Q: What does LDA give for Mg3Al4 [C2/m]?
A: The theoretical band gap is 0.0 eV.

Task: estimate the PBE+D3 result for K4SrSe2F2 [P4/mmm, #123].
Answer: theoretical band gap 1.2 eV

Task: estimate the PBE result for KScCd2F8 [Cm] (+1.5% uniaxial strain along [010]).
Answer: theoretical band gap 3.6 eV

In the lab, GaSb (F-43m) shows a band gap of 0.68 eV (300 K).
Q: What does HSE06 give for zincblende GaSb [F-43m, #216]?
A: The theoretical band gap is 0.2 eV.